DFT results

Formula; Case; Functional; Remark; Result
Si–N bond-breaking reaction between H2SO4 and Si(NH2)3-N(SiH3)2 (silicon nitride in the cluster approximation) under aqueous conditions; microsolvated by 3 additional H2O, c(preassociated etchant) = 1 mol/L, associative path; PBE0-D3(BJ)/SMD//B3LYP-D4; this method missed its lab check; "Gibbs energy of the reactant complex relative to the separated reactants (25 °C) -40.1 kJ/mol; Gibbs energy of the first transition state relative to the separated reactants (Si-O forms, 25 °C) -18.0 kJ/mol; Gibbs energy of the first intermediate relative to the separated reactants (adduct, 25 °C) -45.8 kJ/mol; Gibbs energy of the second intermediate relative to the separated reactants (adduct, 25 °C) -93.1 kJ/mol; Gibbs energy of the third transition state relative to the separated reactants (H transfer, 25 °C) -94.4 kJ/mol; Gibbs energy of the third intermediate relative to the separated reactants (adduct, 25 °C) -94.8 kJ/mol"
sulfur on the Ni sublattice at the Σ3 (112)[1-10] symmetric tilt grain boundary in NiAl with the CsCl structure; solute coverage 1.24 atoms/nm²; r²SCAN + Landauer transport; "this method missed its lab check on pure metals' clean boundaries; may not be converged"; "specific resistance added to the clean boundary's 0.248 fΩ m²; specific resistance 0.539 fΩ m²; mean electron reflection probability 36.1 %; Landauer conductance per area 0.6695 ×10¹⁵ S/m²"
Ge substituting for S in free-standing monolayer 2H-WS2; -; r²SCAN+rVV10; such values missed their lab check; "transition level above valence band (+1/0) -0.09 eV; transition level below conduction band (+1/0) 2.07 eV; transition level relative to the vacuum level (+1/0) -6.05 eV; transition level above valence band (0/-1) 1.12 eV; transition level below conduction band (0/-1) 0.86 eV; transition level relative to the vacuum level (0/-1) -4.84 eV"
a-SiO2 (4.1 Si-CH3/nm²); "Cl atom (in Cl3Zr; bonded to Zr; one of 3 alike) of reacted ZrCl4 (split into Cl3Zr (on O) and Cl (on Si)), at a coverage of 0.69/nm²"; HSE06 ΔSCF on r²SCAN+rVV10 geometries; "not checked against measurements; one small patch, and a learned potential made the glass; other products may be lower"; core-level Cl 2p3/2 binding-energy shift (relative to Cl bonded to Zr in gaseous ZrCl4) -1.46 eV
a-InGaZnO (In:Ga:Zn = 3:1:1); "O atom (bonded to 2 In and 1 Ga; 2.84 Å from the defect) at an O vacancy holding two H (charge 0; as two H on metals; the missing O was bonded to 1 In and 3 Zn; nearest metals Zn at 1.9 Å, Zn at 2.1 Å, In at 2.1 Å, Zn at 2.8 Å and Zn at 3.3 Å)"; DFT-r2SCAN; "not checked against measurements; a learned potential made the glass; with the core hole its sign may differ"; "initial-state O 1s binding-energy shift (relative to its element's mean in the defect-free film) -0.31 eV; initial-state O 1s binding-energy shift (relative to the same atom without the defect) -0.26 eV"
4H-SiC; silicon vacancy defect neighboring a nitrogen-for-carbon substitution, 4H polytype, charge -2, spin 1/2, on the hexagonal site of C and the quasi-cubic site of Si, about C1 symmetry, nucleus: Si with 4 C at 1.83 to 1.90 Å, 1.83 Å from the atom with the most spin, the higher in isotropic coupling's size of 2 such; DD-PBE0 on HSE06 geometries; the isotropic part lacks core polarization; "isotropic ²⁹Si hyperfine coupling a 29.2 MHz; axial ²⁹Si hyperfine coupling b (A∥ = a + 2b) 0.51 MHz"
Cu2O(100) with 5.6 bridging OH per nm² (a model of copper's native oxide); reaction O-H* + Ru(C6H6)(chd) → O-Ru(chd)(C6H6·H)* (Ru(C6H6)(chd) = (benzene)(1,3-cyclohexadiene)ruthenium), 1.43 nm² cell; optB88-vdW//r²SCAN+rVV10; "r2SCAN+rVV10 missed its lab check on barriers; a lower path may exist"; "activation barrier (from the adsorbed state) 1.73 eV; transition-state energy (relative to the separated reactants) 0.75 eV"
InP; tellurium-for-phosphorus substitution, 1×10²⁰ cm⁻³ of defects in the +1 charge state, neglecting phonon-carrier scattering; HSE06 (partly with r²SCAN force constants) + T-matrix and Boltzmann transport; "the same calculation in r2SCAN missed its lab check on dopants that give free carriers; the defect's scattering is probably a little low"; "reduction of the lattice thermal conductivity at 300 K 61 %; added thermal resistivity at 300 K 22 m K/kW"
reaction of adsorbed Al(CH3)2 with adsorbed TiBr4 to give adsorbed Al(CH3)2Br and adsorbed TiBr3 on Al-terminated γ-TiAl(110); -; optB88-vdW//rev-vdW-DF2; this method puts whole depositions too far uphill; reaction energy (each species adsorbed separately) -0.03 eV
H-passivated Si(111) surface with one H per top-layer Si; ordered monolayer of the alkene C8H8 (Si-H* + R-CH=CH2 → Si-CH2CH2R*, R = phenyl), Γ = 5.21 molecules nm⁻², 2/cell; optB88-vdW on rev-vdW-DF2 geometries; "this kind of calculation missed its lab check; such changes were mostly too negative"; change in work function on coating (the step in the vacuum level, with no band bending) -0.72 eV
the reaction Ta(C2H5)Br4* + H* → TaBr4* + C2H6* on Al-terminated Al3Ta(110); -; optB88-vdW//rev-vdW-DF2; this method puts whole depositions too far uphill; reaction energy (each species adsorbed separately) -1.55 eV
gas-phase reaction AsMe2(SH) → AsMe2 + SH; -; a collision-limit estimate on r²SCAN-D4//PBE0-D3(BJ); not checked against measurements; "log10 of an upper bound on the high-pressure rate constant in s⁻¹ (200 °C) -11.6; log10 of an upper bound on the high-pressure rate constant in s⁻¹ (300 °C) -6.5; log10 of an upper bound on the high-pressure rate constant in s⁻¹ (400 °C) -2.9"